Relaxed structures from a DFT study of F on O's site next to Si on Zr's site in ZrO2 (P21/c); at a 3-fold site of O

They can include metastable forms, forms that only their symmetry keeps from distorting, and reference structures, such as a clean host or a free molecule. Many lattices were held, and may come from another functional. Learned potentials proposed many of the starting structures, and made any amorphous part.

A supercell with the defect (1 F, 47 O, 1 Si and 23 Zr atoms, charge +1), relaxed in r2SCAN:
72
Lattice="-6.0151 5.2249 5.2704 -6.0151 -5.2249 5.2704 3.43 0 10.5114" pbc="T T T"
O -3.486 0.914 3.416
Zr -1.786 -0.206 3.743
Zr -4.694 -2.822 4.175
Zr -4.649 2.401 4.166
O -3.032 -1.639 4.503
O -1.093 1.363 5.135
O -5.791 -1.282 5.436
O -0.622 -1.198 5.365
O -5.774 3.951 5.383
O -3.879 -3.558 6.031
O -3.892 1.719 6.052
Zr -2.139 -2.467 6.314
Zr -2.193 2.862 6.386
Zr -5.061 0.206 6.789
Zr 0.037 0.219 6.784
O -3.39 -0.942 7.127
O -6.637 1.334 7.695
O -6.66 -3.891 7.775
O -1.515 1.335 7.785
O -1.074 -1.443 7.993
O -6.226 3.894 8.005
O -6.228 -1.325 8.133
O -4.305 -4.278 8.664
O -9.503 0.942 8.671
O -4.324 0.914 8.703
O 0.808 0.85 8.706
Zr -2.635 -0.241 8.985
Zr 2.544 -0.226 8.984
Zr -7.765 -0.12 9.069
Zr -5.56 2.418 9.343
Zr -5.512 -2.846 9.412
Zr -0.353 2.324 9.478
O -8.908 -1.687 9.78
O -3.855 -1.691 9.77
O -3.836 3.519 9.79
O -7.202 1.539 10.162
O -1.972 1.263 10.424
O -1.493 -1.285 10.638
O -6.672 -0.895 10.99
O -4.774 -3.53 11.319
F -4.816 1.734 11.334
O 0.382 1.697 11.348
Zr -3.114 -2.358 11.626
Zr -3.012 2.859 11.653
Zr -11.13 0.22 12.046
Zr -0.84 0.2 12.046
O -4.483 -0.901 12.382
O 0.867 -0.934 12.358
O -4.263 4.302 12.367
O -9.443 -0.959 12.454
Si -6.064 -0.194 12.51
O -7.359 1.078 12.807
O -2.401 -3.877 12.998
O -2.424 1.342 13.026
O -2.024 -1.322 13.261
O -1.896 3.885 13.273
O -6.983 -1.356 13.378
O -5.305 0.733 13.849
Zr -8.677 -0.236 14.297
Zr -3.5 -0.217 14.285
Zr -6.381 2.35 14.627
O -4.666 3.447 14.94
O -4.682 -1.735 15.03
O -7.985 1.301 15.595
O -2.799 1.268 15.619
O -2.815 -3.959 15.658
O -7.51 -1.269 15.942
O -5.605 1.667 16.503
Zr -3.934 -2.365 16.944
Zr -3.922 2.821 16.862
Zr -6.818 0.239 17.31
O -5.118 -0.881 17.659

A supercell with the defect (1 F, 47 O, 1 Si and 23 Zr atoms, charge +1), relaxed in HSE06:
72
Lattice="-6.0151 5.2249 5.2704 -6.0151 -5.2249 5.2704 3.43 0 10.5114" pbc="T T T"
O -3.477 0.929 3.398
Zr -1.793 -0.208 3.74
Zr -4.691 -2.826 4.176
Zr -4.649 2.397 4.165
O -3.04 -1.628 4.518
O -1.079 1.372 5.125
O -5.803 -1.283 5.444
O -0.639 -1.191 5.37
O -5.787 3.948 5.389
O -3.869 -3.574 6.01
O -3.884 1.704 6.031
Zr -2.14 -2.466 6.305
Zr -2.2 2.866 6.382
Zr -5.057 0.209 6.786
Zr 0.043 0.224 6.779
O -3.403 -0.956 7.142
O -6.624 1.336 7.685
O -6.646 -3.893 7.764
O -1.503 1.331 7.773
O -1.087 -1.448 7.998
O -6.236 3.896 8.01
O -6.241 -1.327 8.146
O -4.293 -4.266 8.641
O -4.314 0.93 8.682
O 0.819 0.869 8.684
O -9.491 0.958 8.655
Zr -2.64 -0.244 8.978
Zr 2.538 -0.228 8.98
Zr -7.769 -0.121 9.068
Zr -5.557 2.42 9.334
Zr -5.501 -2.854 9.404
Zr -0.347 2.32 9.48
O -8.919 -1.671 9.796
O -3.865 -1.676 9.786
O -3.846 3.539 9.802
O -7.193 1.546 10.149
O -1.958 1.266 10.414
O -1.509 -1.283 10.646
O -6.693 -0.892 11.012
O -4.757 -3.55 11.294
F -4.8 1.74 11.31
O 0.394 1.678 11.329
Zr -3.119 -2.357 11.624
Zr -3.014 2.868 11.651
Zr -11.124 0.219 12.043
Zr -0.839 0.202 12.046
O -4.501 -0.922 12.403
O 0.855 -0.95 12.377
O -4.272 4.291 12.384
O -9.45 -0.974 12.469
Si -6.077 -0.2 12.525
O -7.36 1.077 12.813
O -2.387 -3.877 12.993
O -2.412 1.342 13.015
O -2.04 -1.323 13.267
O -1.91 3.886 13.281
O -6.998 -1.355 13.397
O -5.302 0.741 13.839
Zr -8.681 -0.234 14.3
Zr -3.509 -0.221 14.283
Zr -6.381 2.348 14.63
O -4.68 3.463 14.958
O -4.692 -1.721 15.051
O -2.801 -3.962 15.649
O -7.973 1.301 15.59
O -2.791 1.267 15.607
O -7.522 -1.266 15.954
O -5.596 1.653 16.489
Zr -3.939 -2.365 16.945
Zr -3.928 2.824 16.859
Zr -6.811 0.241 17.315
O -5.126 -0.896 17.678

A supercell with the defect (1 F, 47 O, 1 Si and 23 Zr atoms, charge +1), relaxed in PBEsol:
72
Lattice="-6.0151 5.2249 5.2704 -6.0151 -5.2249 5.2704 3.43 0 10.5114" pbc="T T T"
O -3.481 0.916 3.412
Zr -1.785 -0.213 3.739
Zr -4.697 -2.831 4.173
Zr -4.65 2.395 4.167
O -3.034 -1.642 4.502
O -1.089 1.359 5.134
O -5.793 -1.281 5.436
O -0.626 -1.198 5.363
O -5.778 3.95 5.382
O -3.88 -3.556 6.029
O -3.889 1.72 6.049
Zr -2.141 -2.457 6.31
Zr -2.19 2.869 6.385
Zr -5.063 0.215 6.79
Zr 0.036 0.226 6.781
O -3.394 -0.941 7.127
O -6.638 1.336 7.695
O -6.657 -3.89 7.773
O -1.511 1.336 7.783
O -1.078 -1.441 7.993
O -6.229 3.892 8.002
O -6.232 -1.327 8.131
O -4.304 -4.282 8.66
O -9.501 0.941 8.669
O -4.323 0.915 8.698
O 0.815 0.854 8.698
Zr -2.634 -0.246 8.982
Zr 2.546 -0.236 8.983
Zr -7.766 -0.126 9.067
Zr -5.566 2.413 9.341
Zr -5.512 -2.856 9.408
Zr -0.351 2.316 9.476
O -8.909 -1.689 9.781
O -3.86 -1.689 9.77
O -3.84 3.519 9.792
O -7.204 1.535 10.163
O -1.967 1.264 10.422
O -1.499 -1.282 10.637
O -6.68 -0.896 10.986
O -4.769 -3.533 11.312
F -4.811 1.731 11.327
O 0.387 1.695 11.343
Zr -3.111 -2.352 11.623
Zr -3.01 2.865 11.653
Zr -11.132 0.225 12.044
Zr -0.843 0.209 12.045
O -4.474 -0.91 12.389
O 0.862 -0.933 12.36
O -4.266 4.3 12.369
O -9.443 -0.957 12.453
Si -6.06 -0.185 12.511
O -7.361 1.091 12.819
O -2.398 -3.875 12.998
O -2.418 1.344 13.028
O -2.022 -1.324 13.262
O -1.898 3.884 13.273
O -6.991 -1.359 13.38
O -5.294 0.737 13.854
Zr -8.677 -0.243 14.299
Zr -3.491 -0.225 14.291
Zr -6.388 2.344 14.628
O -4.672 3.45 14.943
O -4.685 -1.732 15.035
O -7.984 1.299 15.596
O -2.795 1.266 15.622
O -2.813 -3.963 15.656
O -7.514 -1.267 15.943
O -5.606 1.67 16.503
Zr -3.933 -2.357 16.945
Zr -3.924 2.828 16.861
Zr -6.823 0.246 17.309
O -5.123 -0.881 17.661

A supercell with the defect (1 F, 47 O, 1 Si and 23 Zr atoms, charge +1), relaxed in RPBE:
72
Lattice="-6.0151 5.2249 5.2704 -6.0151 -5.2249 5.2704 3.43 0 10.5114" pbc="T T T"
O -3.493 0.898 3.435
Zr -1.781 -0.21 3.743
Zr -4.697 -2.827 4.174
Zr -4.649 2.397 4.165
O -3.025 -1.651 4.484
O -1.103 1.354 5.141
O -5.779 -1.28 5.431
O -0.609 -1.201 5.36
O -5.762 3.956 5.378
O -3.887 -3.542 6.053
O -3.898 1.735 6.07
Zr -2.136 -2.463 6.316
Zr -2.187 2.868 6.385
Zr -5.061 0.21 6.788
Zr 0.031 0.221 6.786
O -3.379 -0.928 7.11
O -6.648 1.334 7.696
O -6.672 -3.888 7.781
O -1.527 1.339 7.79
O -1.063 -1.441 7.988
O -6.215 3.89 8.001
O -6.216 -1.326 8.125
O -4.317 -4.291 8.689
O 0.79 0.822 8.733
O -9.516 0.921 8.69
O -4.334 0.899 8.72
Zr -2.631 -0.241 8.985
Zr 2.547 -0.229 8.983
Zr -7.761 -0.126 9.064
Zr -5.567 2.41 9.342
Zr -5.52 -2.844 9.42
Zr -0.356 2.322 9.478
O -8.895 -1.704 9.76
O -3.848 -1.702 9.755
O -3.83 3.499 9.777
O -7.211 1.53 10.167
O -1.985 1.261 10.428
O -1.479 -1.283 10.63
O -6.655 -0.897 10.968
O -4.79 -3.506 11.348
F -4.84 1.722 11.368
O 0.369 1.719 11.369
Zr -3.109 -2.354 11.625
Zr -3.012 2.859 11.656
Zr -11.133 0.226 12.049
Zr -0.841 0.203 12.045
O 0.88 -0.915 12.336
O -4.255 4.318 12.347
O -9.436 -0.944 12.438
O -4.458 -0.88 12.364
Si -6.049 -0.18 12.499
O -7.362 1.088 12.812
O -2.415 -3.876 13.002
O -2.433 1.342 13.032
O -2.006 -1.326 13.257
O -1.885 3.882 13.267
O -6.974 -1.361 13.366
O -5.305 0.722 13.876
Zr -8.675 -0.24 14.297
Zr -3.49 -0.222 14.287
Zr -6.383 2.35 14.627
O -4.65 3.424 14.916
O -4.666 -1.758 15.007
O -7.998 1.3 15.598
O -2.804 1.265 15.626
O -2.828 -3.96 15.663
O -7.502 -1.268 15.936
O -5.618 1.689 16.525
Zr -3.93 -2.364 16.943
Zr -3.917 2.825 16.86
Zr -6.823 0.242 17.307
O -5.109 -0.864 17.635
